Calculated properties

hydrolytic cleavage of the silicon–germanium bond of the SiGe model compound Si(GeH₃)(OH)₂-GeH₃ by H2O in an aqueous medium, neat H₂O, associative path, 3 added explicit H₂O | DLPNO-CCSD(T)/CBS//B3LYP-D4 plus ωB97M-V/SMD solvation (remark: this method missed its lab check) | ΔG_TS1 relative to the sum of the isolated reactants (Si–O bond making, T = 25 °C): 61.9 kJ mol⁻¹ | free-energy difference at 25 °C (first intermediate, an adduct, minus separated reactants): 57.4 kJ mol⁻¹ | ΔG(TS2, Si–Ge cleavage + H transfer) vs. separated reactants at 25 °C: 83.1 kJ mol⁻¹ | G_rel of intermediate 2 after bond scission and attachment of a new group to the center (25 °C, reference: separated reactants): 56.9 kJ mol⁻¹
amorphous SiO_x network with stoichiometry x = 1.5 (represented by Si₄₄O₆₆), reaction Si-O + H2 → Si-H + H-O of one molecule with one Si-O bond, for one representative 1.6 Å Si–O bond, attacked Si coordinated by 4 O, leaving O by 2 Si, Si–O–Si angle 156° | transition-state theory on r2SCAN+rVV10 (remark: not checked against measurements; the glass is a bond-switching model; the attacked bond doesn't fully break; a higher saddle may lie on the way; no tunnelling or back reaction) | base-10 logarithm of the ZPE-inclusive rate prefactor in s⁻¹ at 900 °C: 11.9
interstitial O atom in the vicinity of the a-HfO₂/a-In₃GaZn₂O₈ interface, 4.3 Å into amorphous In₃GaZn₂O₈ from interface 2, bonded to 1 In + 2 O at charge +2 and to 3 In + 1 Zn at charge -2 | HISS (remark: one site in one model; shallow levels aren't counted; includes a wider rearrangement of the stack; its depth differs with its charge) | equilibrium charge state for EF = E_VBM of a-In₃GaZn₂O₈: 2 e | equilibrium defect charge in the n-type limit, EF = EC of amorphous In₃GaZn₂O₈: -2 e
bixbyite indium sesquioxide, silver-for-indium substitution, In site type: 6 × O at mean 2.18 Å, spin polarization 1 μB at q = +1 and 0 μB at q = 0, metastable minimum used for q = 0 | DD-r2SCAN (remark: a lower electronic state was found; the host also self-traps holes; such barriers missed their lab check, and real ones can be far lower) | classical hole-capture energy barrier from the crossing of the configuration-coordinate curves, initial charge 0: 0.15 eV | Marcus barrier height for hole trapping at the defect with charge 0: 0.09 eV
hydroxylated hexagonal La2O3(0001), with 10.0 OH per nm², surface O atom (bonded to 4 La; 3.1 Å below the adsorbate-free surface's top heavy atom) beside intact adsorbed HCOOH, coverage 0.83 per nm² | PBEsol ΔSCF on r2SCAN+rVV10 geometries (remark: its lab check passed, but had no case like this; one of several forms of this termination; the surface is metastable, as it has a lower form; the substrate's O line converged slowly; at best metastable, as a reacted form is lower; a bond of the surface opens; a little less sure, as it converged slowly) | oxygen 1s core-electron binding energy shift (ΔCEBE) from the same level in the substrate: -0.29 eV
wurtzite GaN (P63mc), Ca on Ga's site next to P on N's site, charge 0, spin 1/2, about C3v symmetry | PBEsol on HSE06 geometries | spin population summed over all Ca atoms: 0.07 electrons | spin population summed over all Ga atoms: 0.04 electrons | spin population summed over all N atoms: 0.39 electrons | spin population summed over all P atoms: 0.50 electrons
zinc blende indium(III) phosphide (No. 216), defect pair of an indium vacancy and a sulfur-for-phosphorus substitution, 0 charge state, spin-1, near-Cs symmetry | r2SCAN on HSE06 geometries (remark: the ground state is unsure) | spin population summed over all In atoms: 0.07 electrons | spin population summed over all P atoms: 1.92 electrons | spin population summed over all S atoms: 0.01 electrons
SiI3CH3 adsorbed on Si-terminated Mo5Si3(110) | rev-vdW-DF2 | ΔZPE of adsorption: 0 eV | q_Bader(ads): 0.01 e | ΔΦ (after minus before adsorption) at one adsorbate per 1.01 nm²: -0.71 eV | upper end of the adsorbate's harmonic vibrational spectrum: 3015 cm⁻¹
amorphous indium-gallium oxide (1:2 In:Ga), O atom (bonded to 3 In and 1 Ga; 3.14 Å from the defect) at an O vacancy holding two H (charge +2; as one H on metal and a hydroxyl; the missing O was bonded to 2 Ga; nearest metals Ga at 1.8 Å, Ga at 2.0 Å, Ga at 2.7 Å, In at 3.3 Å and In at 3.5 Å) | r2SCAN (remark: not checked against measurements; a learned potential made the glass; without the cell's charged background, about 0.2 eV higher per unit of positive charge; with the core hole its sign may differ) | O 1s binding energy shift without final-state effects, relative to the O average in the defect-free film: -0.13 eV | ΔEB(O 1s, initial state) with respect to the same site in the defect-free cell: 0.01 eV
the reaction Ti(N(CH3)2)3Cp(g) + 2 SiH3N(CH3)2(g) → TiSi2(s) + CpH(g) + 3 HN(CH3)2(g) + 2 CH3NCH2(g) + 2 H2(g) | r2SCAN+rVV10//rev-vdW-DF2 (remark: this method missed its lab check, putting depositions too far uphill) | ΔEel for the reaction: 3.67 eV | Gibbs free energy of reaction at 200 °C and 1 bar partial pressure of each gas: 0.21 eV | Gibbs free energy of reaction at 300 °C and 1 bar partial pressure of each gas: -0.48 eV | Gibbs free energy of reaction at 400 °C and 1 bar partial pressure of each gas: -1.16 eV
HCO adsorbed on Si-terminated Mo3Si(110) precovered with 17.7 Si per nm², 1.35 nm² cell | r2SCAN+rVV10//rev-vdW-DF2 (remark: the same calculation in rev-vdW-DF2 missed its lab check on clean surfaces; the surface itself rearranges; the search may have missed a lower arrangement of the layer) | formation energy referenced to gas-phase CH₄, H₂O and H₂: 1.32 eV | change in E_ads with respect to the pristine surface (positive = less strongly bound): -0.48 eV
monoclinic (P21/c) ZrO2 with V on 3.12% of the cation sites and N on 1.56% of the anion sites, stress-free, one quasi-random Zr31VO63N cell | r2SCAN+rVV10 | mean static k value at fixed strain: 20.4 | minimum principal static dielectric constant (clamped, constant strain): 16.9 | intermediate principal low-frequency dielectric constant at constant strain, ionic plus electronic: 21.6 | highest principal static k value at fixed strain: 22.6
diamond (carbon), defect pair of a hydrogen interstitial defect and substitutional magnesium, lowest-energy structure taken separately for each charge | DD-r2SCAN | lowest eigenvalue of the elastic dipole tensor in charge state 0 (positive for lattice expansion): 27.7 eV | second-largest principal component of the elastic dipole tensor for charge state 0 (positive if the defect expands the lattice): 40.2 eV | elastic dipole tensor, max. principal value (q = 0, > 0 for expansion): 45.0 eV
aqueous-phase reaction of OH⁻ with SiF₃-Si(OH)₃ (Si cluster model) that breaks the Si-Si bond, explicit solvation by 3 further H2O, 1 mol dm⁻³ etchant, by an associative mechanism | ωB97M-V/SMD//B3LYP-D4 (remark: this method missed its lab check) | free energy of the pre-reaction complex with respect to the isolated reactants at 25 °C: -34.2 kJ mol⁻¹ | free energy of activation from the separated reactants to the first transition state at 25 °C (Si–O bond formation with 2 hydrogen transfers): -13.7 kJ mol⁻¹ | ΔG(INT) vs. separated reactants (adduct, 25 °C): -78.6 kJ mol⁻¹ | TS2 free energy referenced to the infinitely separated reactants (Si–Si bond rupture and H transfer, 25 °C): 9.7 kJ mol⁻¹ | free energy of the product complex with respect to the isolated reactants at 25 °C: -213.2 kJ mol⁻¹
bare (111)-oriented iridium surface, O atom (bonded to C; O-C 1.18 Å; one of 4 alike) of intact adsorbed dicobalt hexacarbonyl tert-butylacetylene, surface concentration Γ = 0.63 nm⁻² | PBEsol ΔSCF on r2SCAN+rVV10 geometries (remark: its lab check passed, but had no case like this; partly dissociated, with a bond stretched by over 18%; at best metastable, as a reacted form is lower) | BE(O 1s) relative to the Fermi edge with single-line experimental calibration: 531.03 eV
the reaction Cu(dmap)2* → Cu(CH3N(CH3)CH2CH(CH2)O)(dmap)* + H* on Al-terminated θ-CuAl2(001) precovered with 1.6 dmap per nm², 1.83 nm² cell, dmap: 1-dimethylamino-2-propoxide | optB88-vdW//rev-vdW-DF2 (remark: the same calculation in rev-vdW-DF2 missed its lab check on clean surfaces' barriers; the layer rearranges into a higher form than its reference, and a lower one may exist; the surface itself rearranges) | forward barrier Ea,fwd, referenced to the adsorbed reactant: 2.06 eV